Computed values

According to r²SCAN + Landauer transport, interstitial O at the (9 -5 -4 -3)/(-3 8 -5 -7) asymmetric grain boundary (77°) of hcp Ru (rank 3 among 116 sites, lowest MLIP energy first, solute density 1.09 nm⁻²) (remark: this method missed its lab check on pure metals' clean boundaries) has a solute-induced increase in specific grain boundary resistance of 0.056 fΩ m², a RA of 0.760 fΩ m², a mean electron reflection probability for incidence from the (9 -5 -4 -3) grain of 53.0 %, a mean electron reflection probability for incidence from the (-3 8 -5 -7) grain of 56.5 % and a Landauer conductance per unit area of 0.7206 ×10¹⁵ S/m².
At the DD-RSH-CAM level, Cr on Ge's site in α-quartz GeO2 (P3121) shows a nearest-neighbour Cr–O distance, charge state +2 of 1.59 Å, a magnitude of the Cr displacement from its lattice site for defect charge +2 of 0.06 Å, a nearest-neighbour Cr–O distance, charge state +1 of 1.65 Å, a magnitude of the Cr displacement from its lattice site for defect charge +1 of 0.02 Å, a nearest-neighbour Cr–O distance, charge state 0 of 1.73 Å and a magnitude of the Cr displacement from its lattice site for defect charge 0 of 0.00 Å.